At the HSE06-D3//r2SCAN+rVV10 level, GeH4 adsorbed on bare bixbyite In2O3(111) (coverage 0.56 per nm², intact) (remark: not checked against measurements; at best metastable, as a reacted form is lower in r2SCAN+rVV10) shows an adsorption energy (negative if bound) of -0.50 eV.
According to r2SCAN+rVV10, GaCl$_3$(ads) on a-Al$_2$O$_3$, OH site density 7.2 /nm² (associative (non-dissociative) adsorption at 0.90 nm⁻²) (remark: not checked against measurements; one small patch, and a learned potential made the glass; counts from the monomer, though the vapour can be largely dimers; the surface is metastable, as it has a lower form; a bond of the surface opens) has an adsorption energy (negative if bound) of -2.25 eV.
At the HSE06-D3//r2SCAN+rVV10 level, Hf(NMe2)4 adsorbed on hydroxylated anatase TiO2(001), with 4.7 terminal OH per nm² (associative (non-dissociative) adsorption at 0.78 nm⁻²) (remark: not checked against measurements; the real surface's reconstruction is left out; at best metastable, as a reacted form is lower in r2SCAN+rVV10) shows an adsorption energy (negative if bound) of -1.93 eV.
At the CCSD(T)-corrected RPA+rSE//r2SCAN+rVV10 level, GaMe3 adsorbed on α-cristobalite SiO2(101) with 2.4 OSiMe3 and 2.4 OH per nm² (coverage 0.61 per nm², intact) (remark: not checked against measurements; distant slab atoms move, so it may depend on the cell's size; one of several forms of this termination) shows an adsorption energy (negative if bound) of -0.61 eV.
At the optB88-vdW//rev-vdW-DF2 level, N$_2$H$_4$ on Hf/N-terminated HfN(100) (remark: the same calculation in rev-vdW-DF2 missed its lab check; the program warned about an electronic state) shows an adsorption energy E$_{ads}$ (negative = bound) of -1.50 eV and a formation energy referenced to gas-phase NH$_3$ and H$_2$ of 0.38 eV.
At the RPBE-D3//r2SCAN+rVV10 level, the Ge(100)-(2×1) surface bearing one OH and one H per Ge–Ge dimer (all OH on the same side of the row) plus adsorbed atomic fluorine (0.78 adsorbates per nm²) (remark: not checked against measurements; a bond of the surface opens) shows an adsorption energy (negative if bound) of -3.33 eV and an adsorption energy E$_{ads}$, with ½ E(F$_2$) as the adsorbate reference of -2.35 eV.
According to HSE06-D3//r2SCAN+rVV10, adsorbed SiH$_4$ on a fluorinated monoclinic HfO$_2$ (-111) surface carrying 18.3 F atoms per nm² (associative (non-dissociative) adsorption at 0.76 nm⁻²) (remark: not checked against measurements; the surface is metastable, as it has a lower form) has an adsorption energy (negative if bound) of -0.37 eV.
According to r2SCAN+rVV10, F2 adsorbed on a free sheet of graphene (coverage 0.77 per nm², intact) (remark: not checked against measurements; at best metastable, as a reacted form is lower in r2SCAN+rVV10) has an adsorption energy (negative if bound) of -0.27 eV.
At the ωB97M-V//r2SCAN+rVV10 level, adsorption structure of CO on bare, non-hydroxylated m-ZrO$_2$(-111) (associative (non-dissociative) adsorption at 0.75 nm⁻²) shows an adsorption energy (negative if bound) of -0.51 eV.
According to RPBE-D3//r2SCAN+rVV10, adsorbed Cl$_2$ on β-Ga$_2$O$_3$(010) after fluorination to 2.9 terminal plus 8.7 bridging F per nm² (associative (non-dissociative) adsorption at 0.73 nm⁻²) (remark: not checked against measurements; the surface is metastable, as it has a lower form) has an adsorption energy (negative if bound) of -0.36 eV.
According to RPA@PBEsol//r2SCAN+rVV10, AlMe2Cl adsorbed on bare Si(111), with adatoms and rest atoms (2×2) (coverage 0.65 per nm², intact) (remark: not checked against measurements; partly dissociated, with a bond stretched by over 18%; counts from the monomer, though the vapour can be largely dimers; at best metastable, as a reacted form is lower in r2SCAN+rVV10) has an adsorption energy (negative if bound) of -1.34 eV.
According to RPBE//rev-vdW-DF2, adsorbed SiHF$_3$ on the Si-terminated (011) facet of IrSi (axes chosen so that b < a < c) (remark: the same calculation in rev-vdW-DF2 missed its lab check) has an adsorption energy E$_{ads}$ (negative = bound) of 0.11 eV and a formation energy relative to HF(g), SiH$_4$(g) and H$_2$(g) of -3.41 eV.